First-principles data

Formula	Case	Method	Minimum bond distance r_min(Si–Co) [Å]	Largest bond length d(Si–Co) [Å]	Smallest bonded Si–Si distance [Å]	Largest bonded Si–Si distance [Å]	r(Si_surf–N_ads) [Å]
adsorbate-free (111) surface of CoSi2 with Si/Co/Si as its top three atomic layers	surface Si atom (bonded to 3 Co and 2 Si, and to N of the adsorbate; 0.1 Å above the adsorbate-free surface's top heavy atom) beside intact adsorbed Al(NMe2)3, at a coverage of 0.91/nm²	r2SCAN+rVV10	2.29	2.31	2.58	2.62	1.91